homogeneous gas reaction Ta(CH3)3Cl2 + CH3 → Ta(CH3)3Cl + CH3Cl (abstraction route) / PW6B95-D3(BJ)//ωB97X-D3(BJ) (remark: the same calculation in ωB97M-V missed its lab check on activation energies; the saddle lies below the separated products; strong spin-orbit coupling is left out) / activation enthalpy at 298 K relative to the separated reactants on the doublet surface: 68.7 kJ/mol
indium gallium zinc oxide in R3m, As(O) center, ordered model, (1 Ga + 3 Zn)-coordinated O site, neutral, 1 unpaired electron, 1e20 defects/cm³, averaged over directions / r²SCAN + T-matrix and Boltzmann transport (remark: this method missed its lab check; leaves out scattering by the defect's spin or reorientation; the real, disordered material conducts heat much less well) / κ_lat at 300 K with the defects modeled as pure mass disorder: 22.3 W/(m K) / lattice thermal conductivity at 300 K with defect scattering from force-constant changes only: 14.4 W/(m K)
otherwise passivated Si(001)-(2×1):H surface, reaction B(C2H5)2* → BH(C2H5)* + C2H4(g) (β-hydride elimination; the group's β H atom goes to the B atom that bore the alkyl) at the two atoms of one dimer (Si-B(C2H5)2 and Si-H), 2.36 nm² cell / HSE06-D3(BJ)//r²SCAN+rVV10 with a CCSD(T) cluster correction (remark: not checked against measurements) / reaction energy to the separated products: 1.59 eV
4H-silicon carbide, Al(Si)-V(C) pair, on the hexagonal site of C and the quasi-cubic site of Si, net spin 0 μB at charge +1 and 1 μB at charge 0, in a metastable form at charge +1 / HISS (remark: such values missed their lab check) / reorganisation energy λ for q = +1, starting at the q = 0 equilibrium geometry: 0.53 eV / Huang–Rhys factor for lattice relaxation after the charge-state change 0 → +1, evaluated in charge state +1: 11 / effective phonon energy ħΩ in charge state +1, along the +1/0 configuration coordinate: 45 meV / reorganisation energy λ for q = 0, starting at the q = +1 equilibrium geometry: 0.47 eV / Huang–Rhys factor for lattice relaxation after the charge-state change +1 → 0, evaluated in charge state 0: 9.6 / effective phonon energy ħΩ in charge state 0, along the +1/0 configuration coordinate: 43 meV
In-Zn-O in the amorphous phase (In:Zn at. ratio 1:1), Zn atom (neighbours O at 1.91, 1.93 and 2.00 Å; nearest metal Zn at 2.78 Å; 2.27 Å from the defect) at an O vacancy holding one H (charge 0; as H on metal; the missing O was bonded to 1 In and 2 Zn; nearest metals Zn at 1.6 Å, In at 2.1 Å, Zn at 2.3 Å, In at 2.9 Å and Zn at 3.4 Å) / r2SCAN (remark: a learned potential made the glass; this form is never the stable one in HSE06) / s-orbital spin population in the atom's PAW sphere: 0.023 electrons / p component of the local spin magnetization in the PAW sphere: 0.036 electrons / local d spin magnetization in the PAW sphere: 0.017 electrons
reaction C2* → 2 C* on Al/Co-terminated CoAl(110) precovered with 3.3 I per nm², 0.91 nm² cell / r²SCAN+rVV10//rev-vdW-DF2 (remark: the same calculation in rev-vdW-DF2 missed its lab check on clean surfaces' barriers; the barrier may be too high, as the path starts above the reactants' lowest state; the saddle has no imaginary mode on a rigid slab; the surface itself rearranges; the slab's lower magnetic state isn't used) / reaction barrier measured from the adsorbed reactant: 1.86 eV / reverse activation energy relative to the separately adsorbed products: 2.35 eV / change in apparent activation energy relative to the clean surface, both measured from the gas phase: 0.49 eV
hafnium silicate in I41/amd, Cu(Hf) center, charge -1, spin 1, about C2v symmetry, nucleus: Cu with 6 O at 1.99 to 2.18 Å, part of the defect and with the most spin / HSE06 (remark: transition-metal guests' couplings missed their lab check; much of the isotropic part may be the PAW potential's error; the orbital term is left out, and may be large) / ⁶³Cu isotropic hyperfine constant: -258 MHz
zinc-blende GaAs in F-43m, N on As's site next to S on As's site, charge 0, spin 1/2, about Cs symmetry, nucleus: N with 4 Ga at 2.04 to 2.08 Å, part of the defect, 2.08 Å from the atom with the most spin / HSE06 (remark: this charge is never the stable one; probably depends on the cell's size) / isotropic part of the nitrogen-14 hyperfine tensor: 120 MHz / dipolar hyperfine coupling T of ¹⁴N (A∥ = A_iso + 2T): 2.13 MHz / e²Qq/h (¹⁴N): -0.32 MHz / quadrupole asymmetry parameter: 0.03 / site spin magnetisation (Voronoi-cell integration): 0.093 electrons / s-orbital spin population in the atom's PAW sphere: 0.037 electrons